Calculated properties

Q: What does HSE06 at r2SCAN's lattice give for Na_Ga in wurtzite gallium mononitride (-1 charge state, slightly distorted from C3v to Cs)?
A: The average distance between the defect Na atom and 4 neighboring N atoms is 2.207 Å.